amorphous Al2O3 surface with an OH density of 7.2 nm⁻², reaction C3H4F3S* + H* → CF3C2H4SH at a full inhibitor layer of CF3C2H4SH (bound by CF3C2H4SH + OH* → C3H4SF3* + H2O; 2.7 per nm²), slab cell with a surface area of 1.11 nm²
functional: transition-state theory on r2SCAN+rVV10
remark: this method missed its lab check on layers' densities and losses; one patch of a glass that a learned potential made; the slab has a lower form
forward Arrhenius activation energy at 250 °C: 0.14 eV
log10 of the forward-reaction A-factor (in 1/s) at 250 °C: 13.0
250 °C rate constant in the forward direction, as log10(k/s⁻¹): 11.6
EA (Arrhenius) for volatile product desorption at 250 °C: 0.84 eV
log10 A (s⁻¹) for desorption of the gaseous product at 250 °C: 18.5
log10(k_des/s⁻¹) of the gaseous product at 250 °C: 10.4

methylated amorphous SiO2 with 2.8 Si-CH3/nm² and 1.4 OH/nm² (model of SiOCH), reaction C4H11O3Si* + H* → C4H10 + H2O3Si* at a full inhibitor layer of butyltrihydroxysilane (bound by Si(nBu)(OH)3 → SiC4H11O3* + H*; 2.8 per nm²), slab cell with a surface area of 1.45 nm²
functional: transition-state theory on optB88-vdW//r2SCAN+rVV10
remark: r2SCAN+rVV10 missed its lab check on layers' densities and losses; one patch of a glass that a learned potential made; the slab may have a lower form
forward Arrhenius activation energy at 250 °C: 2.49 eV
250 °C rate constant in the forward direction, as log10(k/s⁻¹): -11.1
log10(k_rev/s⁻¹) at 250 °C: -20.2
log10(k_des/s⁻¹) of the gaseous product at 250 °C: 11.7